{"formula": "the gas-phase reaction SiCl(CH3)3 + SiH(OSiH3)3 → SiH(CH3)3 + SiCl(OSiH3)3", "case": "second reactant: a molecular model of a hydride; surface modeled: silica", "xc": "ωB97X-D3(BJ)", "Si-H distance (new bond, first product) [Å]": 1.49, "BO_Mayer(Si–H) of the new bond in product 1": 0.94, "Hirshfeld partial charge on the Si atom of the first product [e]": 0.36, "length of the newly formed Si–Cl bond in the second product [Å]": 2.06, "Mayer bond order (MBO) of the newly formed Si–Cl bond in the second product": 1.12, "Hirshfeld atomic charge of silicon at the reaction centre in the second product [e]": 0.57}
{"formula": "the transition state of the gas-phase insertion SiH4 + SiH2 → Si2H6", "case": "singlet path", "xc": "ωB97X-D3(BJ)", "breaking Si–H bond length [Å]": 1.53, "Mayer bond order (MBO) of the Si–H bond being broken": 0.65, "forming-bond distance r(Si–Si) [Å]": 2.81, "Mayer BO (Si-Si, forming)": 0.33, "length of the developing silicon–hydrogen bond [Å]": 1.79, "Mayer bond index for the forming Si-H bond": 0.29}
{"formula": "gaseous SiHClBr2⁺", "case": "doublet, cation of: dibromochlorosilane", "xc": "ωB97X-D3(BJ)", "Si–H separation [Å]": 1.460, "Si–Cl separation [Å]": 1.970, "r(Si-Br) (center to ligand) [Å]": 2.239, "bromine–silicon–bromine angle [deg]": 80, "angle Br-Si-Cl [deg]": 114, "angle Br-Si-H [deg]": 113}
{"formula": "the intermediate in the aqueous cleavage of the Si-H bond of Si(GeH3)3-H (a cluster model of SiGe) by HF", "case": "3 further explicit waters, etchant at 1 mol/L, associative path; at this point: adduct", "xc": "B3LYP-D4/C-PCM", "Si–H_LG distance (LG: leaving group) [Å]": 1.489, "length of the new Si-F bond [Å]": 1.883, "angle of the new bond relative to the bond to the leaving group [deg]": 87}
{"formula": "the intermediate in the aqueous cleavage of the Si-H bond of Si(GeH3)(SiH3)2-H (a cluster model of SiGe) by OH⁻", "case": "3 further explicit waters, etchant at 1 mol/L, associative path; at this point: adduct", "xc": "B3LYP-D4/C-PCM", "Si–H_LG distance (LG: leaving group) [Å]": 1.483, "length of the new Si-O bond [Å]": 1.778, "angle of the new bond relative to the bond to the leaving group [deg]": 94}
{"formula": "first transition state in the aqueous oxidation of the Si-H bond of SiH(GeH3)2-H (a cluster model of SiGe) by HO2⁻", "case": "3 further explicit waters, etchant at 1 mol/L, multistep oxidation; at this point: Si-O forms", "xc": "B3LYP-D4/C-PCM", "Si–H_LG distance (LG: leaving group) [Å]": 1.485, "imaginary frequency magnitude [cm^-1]": 84, "r(Si–O, forming) [Å]": 2.310, "∠(incoming group···central atom–leaving group) [deg]": 80}
{"formula": "reactant complex of the gas-phase oxidative addition Ru(tmm)(CO)2 + SiH2Cl2 → RuH(SiHCl2)(tmm)(CO)2", "case": "singlet; tmm: trimethylenemethane", "xc": "ωB97X-D3(BJ)", "Si–H distance (bond broken in the reaction) [Å]": 1.47, "Si–H Mayer BO (bond cleaved in the reaction)": 0.95, "Ru-Si bond distance (bond that forms during the reaction) [Å]": 3.34, "Ru-Si MBO (bond formed on reaction)": 0.05, "Ru-H bond distance (bond that forms during the reaction) [Å]": 3.40, "Ru-H MBO (bond formed on reaction)": 0.00}
{"formula": "the transition state of the gas-phase oxidative addition Pt(CH3)2(CO)2 + SiH4 → PtH(SiH3)(CH3)2(CO)2", "case": "singlet path", "xc": "ωB97X-D3(BJ)", "breaking Si–H bond length [Å]": 1.68, "Mayer bond order (MBO) of the Si–H bond being broken": 0.65, "length of the developing platinum–silicon bond [Å]": 2.55, "Mayer bond index for the forming Pt-Si bond": 0.44, "length of the developing platinum–hydrogen bond [Å]": 1.76, "Mayer bond index for the forming Pt-H bond": 0.29}
{"formula": "the transition state of the gas-phase protolysis SiHCl3 + HI → SiCl3I + H2", "case": "singlet path", "xc": "ωB97X-D3(BJ)", "breaking Si–H bond length [Å]": 1.67, "Mayer bond order (MBO) of the Si–H bond being broken": 0.44, "breaking H–I bond length [Å]": 2.01, "Mayer bond order (MBO) of the H–I bond being broken": 0.30, "length of the developing silicon–iodine bond [Å]": 2.82, "Mayer bond index for the forming Si-I bond": 0.66}
{"formula": "gaseous SiH3(tBu)", "case": "name: (tert-butyl)silane", "xc": "ωB97X-D3(BJ)", "r(Si-H) (center to ligand) [Å]": 1.490, "r(Si-C) (center to ligand) [Å]": 1.883, "angle C-Si-H [deg]": 110, "hydrogen–silicon–hydrogen angle [deg]": 109}
{"formula": "second transition state in the aqueous cleavage of the Si-H bond of Si(SiH3)3-H (a cluster model of silicon) by NH3", "case": "3 further explicit waters, etchant at 1 mol/L, direct path with no adduct; at this point: H transfer", "xc": "B3LYP-D4/C-PCM", "Si–H_LG distance (LG: leaving group) [Å]": 3.506, "imaginary frequency magnitude [cm^-1]": 645}
{"formula": "intermediate in the aqueous oxidation of the Si-H bond of Si(OSiH3)(SiH3)(OH)-H (a cluster model of silicon with oxygen) by peracetic acid", "case": "3 further explicit waters, etchant at 1 mol/L, multistep oxidation; at this point: adduct", "xc": "B3LYP-D4/C-PCM", "Si–H_LG distance (LG: leaving group) [Å]": 1.489}
{"formula": "reactant complex of the gas-phase reaction MoH2Cp2 + cyclo[OSiH2OSiH2OSiH2OSiH2] → MoH(OSiH2OSiH2OSiH2OSiH3)Cp2", "case": "singlet; second reactant: a molecular model of a siloxane ring of four Si; surface modeled: silica", "xc": "ωB97X-D3(BJ)", "Si-H bond distance (bond that forms during the reaction) [Å]": 3.30, "Si-H MBO (bond formed on reaction)": 0.00}
{"formula": "intermediate in the aqueous oxidation of the Si-H bond of Si(SiH3)(PH2)(OH)-H (a cluster model of silicon with phosphorus) by peracetic acid", "case": "3 further explicit waters, etchant at 1 mol/L, multistep oxidation; at this point: adduct", "xc": "B3LYP-D4/C-PCM", "Si–H_LG distance (LG: leaving group) [Å]": 1.493}
{"formula": "gas-phase insertion SiH(N(CH3)2)3 + SiH2 → CH3N(CH3)Si(N(CH3)2)(SiH3)N(CH3)CH3", "xc": "ωB97X-D3(BJ)", "Si···H separation in the product after cleavage of this bond [Å]": 3.20, "MBO(Si···H) for the cleaved bond in the product": 0.00, "Si-Si distance (new bond in the product) [Å]": 2.34, "Si-Si Mayer bond order (new bond in the product)": 0.95, "Si-H distance in the product (new bond) [Å]": 1.49, "Si–H Mayer bond order in the product (new bond)": 0.94}
{"formula": "gas-phase oxidative addition Ru(CH3)Cp(CO) + SiH4 → RuH(SiH3)(CH3)Cp(CO)", "xc": "ωB97X-D3(BJ)", "remark": "the bond is only partly broken in the product", "Si···H separation in the product after cleavage of this bond [Å]": 1.93, "MBO(Si···H) for the cleaved bond in the product": 0.26, "Ru-Si distance in the product (new bond) [Å]": 2.37, "Ru–Si Mayer bond order in the product (new bond)": 0.81, "Ru-H distance in the product (new bond) [Å]": 1.60, "Ru–H Mayer bond order in the product (new bond)": 0.64}
{"formula": "gaseous SiH2(nPr)", "case": "name: dihydrido(propyl)silicon", "xc": "ωB97X-D3(BJ)", "r(Si-H) (center to ligand) [Å]": 1.493, "r(Si-C) (center to ligand) [Å]": 1.878, "angle C-Si-H [deg]": 111, "hydrogen–silicon–hydrogen angle [deg]": 109}
{"formula": "pre-reactive complex for the oxidative addition reaction CuCl + SiH₂Cl₂ → CuH(SiHCl₂)Cl in the gas phase", "case": "in the singlet electronic state", "xc": "ωB97X-D3(BJ)", "Si–H distance (bond broken in the reaction) [Å]": 1.47, "Si–H Mayer BO (bond cleaved in the reaction)": 0.95, "Cu-Si bond distance (bond that forms during the reaction) [Å]": 2.86, "Cu-Si MBO (bond formed on reaction)": 0.11, "Cu-H bond distance (bond that forms during the reaction) [Å]": 3.01, "Cu-H MBO (bond formed on reaction)": 0.00}
{"formula": "gaseous SiH4", "xc": "PBE0-D3(BJ)", "r(Si-H) between the central atom and the ligand [Å]": 1.484, "IAO net atomic charge on the central silicon atom [e]": 0.46, "Bader partial charge on the Si centre [e]": 2.68}
{"formula": "the gas-phase oxidative addition Pt(CH3)2(CO)2 + SiH4 → PtH(SiH3)(CH3)2(CO)2", "xc": "ωB97X-D3(BJ)", "Si···H separation in the product after cleavage of this bond [Å]": 2.69, "MBO(Si···H) for the cleaved bond in the product": 0.09, "Pt-Si distance in the product (new bond) [Å]": 2.35, "Pt–Si Mayer bond order in the product (new bond)": 0.81, "Pt-H distance in the product (new bond) [Å]": 1.63, "Pt–H Mayer bond order in the product (new bond)": 0.72}
{"formula": "post-abstraction complex for SiH₃N(CH₃)₂ + O → SiH₂N(CH₃)₂ + OH (gas phase)", "case": "on the triplet surface", "xc": "ωB97X-D3(BJ)", "Si–H distance (bond broken in the reaction) [Å]": 2.88, "Si–H Mayer BO (bond cleaved in the reaction)": 0.00, "O-H bond distance (bond that forms during the reaction) [Å]": 0.99, "O-H MBO (bond formed on reaction)": 0.95}
{"formula": "first transition state in the aqueous cleavage of the Si-H bond of Si(SiH3)3-H (a cluster model of silicon) by HO2⁻ (keeping its O-O bond)", "case": "3 further explicit waters, etchant at 1 mol/L, associative path; at this point: Si-O forms", "xc": "B3LYP-D4/C-PCM", "Si–H_LG distance (LG: leaving group) [Å]": 1.541, "imaginary frequency magnitude [cm^-1]": 71, "r(Si–O, forming) [Å]": 2.254, "∠(incoming group···central atom–leaving group) [deg]": 177}
{"formula": "gaseous SiH2I2⁻", "case": "doublet, anion of: diiodosilane", "xc": "ωB97X-D3(BJ)", "r(Si-H) (center to ligand) [Å]": 1.491, "r(Si-I) (center to ligand) [Å]": 2.670, "hydrogen–silicon–hydrogen angle [deg]": 106, "smallest H–Si–I bond angle [deg]": 96, "largest hydrogen–silicon–iodine bond angle [deg]": 97, "iodine–silicon–iodine angle [deg]": 159}
{"formula": "the first transition state in the aqueous oxidation of the Si-H bond of Si(GeH3)(OH)2-H (a cluster model of SiGe) by H2O2", "case": "3 further explicit waters, etchant at 1 mol/L, multistep oxidation; at this point: Si-O forms and H transfer", "xc": "B3LYP-D4/C-PCM", "Si–H_LG distance (LG: leaving group) [Å]": 1.522, "imaginary frequency magnitude [cm^-1]": 518, "r(Si–O, forming) [Å]": 1.970, "∠(incoming group···central atom–leaving group) [deg]": 177}